First-principles data

formula & symmetry & functional & result \\
\hline
CuZrSbO5 & P1 & r2SCAN+rVV10 & density 6.08 g/cm3; decomposition energy ΔE$_d$ (compound minus competing phases) 206 meV atom⁻¹; energy of cohesion 5.41 eV/atom; Fermi-level density of states 0.23 per eV per atom \\
Ti3V10O16 & Pm-3n & r2SCAN+U & net magnetization μ₀M with unconstrained spin directions 0.00 T \\